Computed values

| Formula | Case | Method | Remark | Result |
|---|---|---|---|---|
| O dangling bond backed by a single Al near the interface of amorphous Al2O3 deposited on monolayer WSe2 | depth in a-Al2O3 = 1.2 Å, relative to interface 2 | HSE06+D3(BJ) | one site in one model; one charge is only metastable; the defect moves or rebonds away from this site; this method missed its lab check; includes rebonding | vertical level above valence band of monolayer WSe2 (charge 0 to -1) 1.42 eV; offset ΔQ of the potential energy minima in the configuration coordinate diagram, 0/-1 7.4 amu^½ Å |
| Se vacancy near the interface of amorphous HfO2 on monolayer WSe2 | 1.6 Å into monolayer WSe2 from interface 1, site bonded to 3 W | HSE06+D3(BJ) | one site in one model; this method missed its lab check | vertical level above valence band of monolayer WSe2 (charge -1 to -2) 1.89 eV; relaxation energy after the vertical transition from charge -1 to -2 0.23 eV; vertical level above valence band of monolayer WSe2 (charge -2 to -1) 1.40 eV; relaxation energy after the vertical transition from charge -2 to -1 0.26 eV; offset ΔQ of the potential energy minima in the configuration coordinate diagram, -1/-2 3.5 amu^½ Å |